Calculated properties

With HSE06 + Boltzmann transport with a constant mean free path, we obtain for ullmannite-type NiSbSe (crystal structure from r2SCAN) (remark: not checked against measurements) a transverse orbital magnetoresistance Δρ/ρ (averaged over three axes, with field times mean free path at 100 T nm) of 1.2 %, a transverse orbital magnetoresistance Δρ/ρ (averaged over three axes, with field times mean free path at 1000 T nm) of 53 %, a longitudinal orbital magnetoresistance Δρ/ρ (averaged over three axes, with field times mean free path at 100 T nm) of 0.83 % and a longitudinal orbital magnetoresistance Δρ/ρ (averaged over three axes, with field times mean free path at 1000 T nm) of 26 %.

With r2SCAN + spin-orbit coupling + Boltzmann transport with a constant mean free path, we obtain for skutterudite LaPt$_4$Ge$_{12}$ (crystal structure from r2SCAN) (remark: not checked against measurements) a transverse orbital magnetoresistance Δρ/ρ (averaged over three axes, with field times mean free path at 100 T nm) of 4.5 %, a transverse orbital magnetoresistance Δρ/ρ (averaged over three axes, with field times mean free path at 1000 T nm) of 110 %, a longitudinal orbital magnetoresistance Δρ/ρ (averaged over three axes, with field times mean free path at 100 T nm) of 2.2 % and a longitudinal orbital magnetoresistance Δρ/ρ (averaged over three axes, with field times mean free path at 1000 T nm) of 34 %.

Calculations on CaNiGa2 (Cmcm) (r2SCAN structure, axes a < c < b) with r2SCAN + Boltzmann transport with a constant mean free path (remark: not checked against measurements) yield a transverse orbital magnetoresistance Δρ/ρ (averaged over three axes, with field times mean free path at 100 T nm) of 1.9 %, a transverse orbital magnetoresistance Δρ/ρ (averaged over three axes, with field times mean free path at 1000 T nm) of 42 %, a longitudinal orbital magnetoresistance Δρ/ρ (averaged over three axes, with field times mean free path at 100 T nm) of 0.48 % and a longitudinal orbital magnetoresistance Δρ/ρ (averaged over three axes, with field times mean free path at 1000 T nm) of 12 %.

Calculations on TaNi2TeSe (Pnma) (r2SCAN structure, axes b < a < c) with PBEsol + Boltzmann transport with a constant mean free path (remark: not checked against measurements; without dispersion, so weakly bound layers or chains may lie too far apart) yield a transverse orbital magnetoresistance Δρ/ρ (averaged over three axes, with field times mean free path at 100 T nm) of 1.7 %, a transverse orbital magnetoresistance Δρ/ρ (averaged over three axes, with field times mean free path at 1000 T nm) of 45 %, a longitudinal orbital magnetoresistance Δρ/ρ (averaged over three axes, with field times mean free path at 100 T nm) of 1.4 % and a longitudinal orbital magnetoresistance Δρ/ρ (averaged over three axes, with field times mean free path at 1000 T nm) of 18 %.

Calculations on Ni3P (I-4) (r2SCAN structure) with r2SCAN + Boltzmann transport with a constant mean free path (remark: not checked against measurements) yield a transverse orbital magnetoresistance Δρ/ρ (averaged over three axes, with field times mean free path at 100 T nm) of 2.3 %, a transverse orbital magnetoresistance Δρ/ρ (averaged over three axes, with field times mean free path at 1000 T nm) of 60 %, a longitudinal orbital magnetoresistance Δρ/ρ (averaged over three axes, with field times mean free path at 100 T nm) of 0.96 % and a longitudinal orbital magnetoresistance Δρ/ρ (averaged over three axes, with field times mean free path at 1000 T nm) of 23 %.

With r2SCAN + Boltzmann transport with a constant mean free path, we obtain for the zirconium titanium hydride ZrTi$_2$H$_4$ (Fd$\bar{3}$m, cubic) (crystal structure from r2SCAN) (remark: not checked against measurements; its Fermi surface is small, so slight doping could change this greatly) a transverse orbital magnetoresistance Δρ/ρ (averaged over three axes, with field times mean free path at 100 T nm) of 17 %, a transverse orbital magnetoresistance Δρ/ρ (averaged over three axes, with field times mean free path at 1000 T nm) of 390 %, a longitudinal orbital magnetoresistance Δρ/ρ (averaged over three axes, with field times mean free path at 100 T nm) of 7.2 % and a longitudinal orbital magnetoresistance Δρ/ρ (averaged over three axes, with field times mean free path at 1000 T nm) of 58 %.

Calculations on hcp cadmium metal (P6$_3$/mmc, hexagonal) (crystal structure from r2SCAN) with LAK + Boltzmann transport with a constant mean free path (remark: not checked against measurements) yield a transverse orbital magnetoresistance Δρ/ρ (averaged over three axes, with field times mean free path at 100 T nm) of 1.8 %, a transverse orbital magnetoresistance Δρ/ρ (averaged over three axes, with field times mean free path at 1000 T nm) of 35 %, a longitudinal orbital magnetoresistance Δρ/ρ (averaged over three axes, with field times mean free path at 100 T nm) of 0.47 % and a longitudinal orbital magnetoresistance Δρ/ρ (averaged over three axes, with field times mean free path at 1000 T nm) of 10 %.

Calculations on ullmannite-type PdSbTe (crystal structure from r2SCAN) with r2SCAN + spin-orbit coupling + Boltzmann transport with a constant mean free path (remark: not checked against measurements) yield a transverse orbital magnetoresistance Δρ/ρ (averaged over three axes, with field times mean free path at 100 T nm) of 1.9 %, a transverse orbital magnetoresistance Δρ/ρ (averaged over three axes, with field times mean free path at 1000 T nm) of 56 %, a longitudinal orbital magnetoresistance Δρ/ρ (averaged over three axes, with field times mean free path at 100 T nm) of 0.86 % and a longitudinal orbital magnetoresistance Δρ/ρ (averaged over three axes, with field times mean free path at 1000 T nm) of 23 %.

With PBEsol + Boltzmann transport with a constant mean free path, we obtain for the Zr-Ni compound Zr$_9$Ni$_{11}$ (I4/m, tetragonal) (crystal structure from r2SCAN) (remark: not checked against measurements) a transverse orbital magnetoresistance Δρ/ρ (averaged over three axes, with field times mean free path at 100 T nm) of 5.2 %, a transverse orbital magnetoresistance Δρ/ρ (averaged over three axes, with field times mean free path at 1000 T nm) of 120 %, a longitudinal orbital magnetoresistance Δρ/ρ (averaged over three axes, with field times mean free path at 100 T nm) of 2.8 % and a longitudinal orbital magnetoresistance Δρ/ρ (averaged over three axes, with field times mean free path at 1000 T nm) of 37 %.

With LAK + Boltzmann transport with a constant mean free path, we obtain for BaIr2Si2 (P21/c) (r2SCAN structure, axes b < c < a) (remark: not checked against measurements) a transverse orbital magnetoresistance Δρ/ρ (averaged over three axes, with field times mean free path at 100 T nm) of 1.6 %, a transverse orbital magnetoresistance Δρ/ρ (averaged over three axes, with field times mean free path at 1000 T nm) of 51 %, a longitudinal orbital magnetoresistance Δρ/ρ (averaged over three axes, with field times mean free path at 100 T nm) of 0.84 % and a longitudinal orbital magnetoresistance Δρ/ρ (averaged over three axes, with field times mean free path at 1000 T nm) of 17 %.

Calculations on the niobium selenide Nb$_5$Se$_4$ (I4/m, tetragonal) (crystal structure from r2SCAN) with r2SCAN + Boltzmann transport with a constant mean free path (remark: not checked against measurements) yield a transverse orbital magnetoresistance Δρ/ρ (averaged over three axes, with field times mean free path at 100 T nm) of 3.3 %, a transverse orbital magnetoresistance Δρ/ρ (averaged over three axes, with field times mean free path at 1000 T nm) of 73 %, a longitudinal orbital magnetoresistance Δρ/ρ (averaged over three axes, with field times mean free path at 100 T nm) of 1.9 % and a longitudinal orbital magnetoresistance Δρ/ρ (averaged over three axes, with field times mean free path at 1000 T nm) of 31 %.

With r2SCAN + Boltzmann transport with a constant mean free path, we obtain for Zr3Hg (Pm-3n) (r2SCAN structure) (remark: not checked against measurements) a transverse orbital magnetoresistance Δρ/ρ (averaged over three axes, with field times mean free path at 100 T nm) of 2.0 %, a transverse orbital magnetoresistance Δρ/ρ (averaged over three axes, with field times mean free path at 1000 T nm) of 46 %, a longitudinal orbital magnetoresistance Δρ/ρ (averaged over three axes, with field times mean free path at 100 T nm) of 1.1 % and a longitudinal orbital magnetoresistance Δρ/ρ (averaged over three axes, with field times mean free path at 1000 T nm) of 23 %.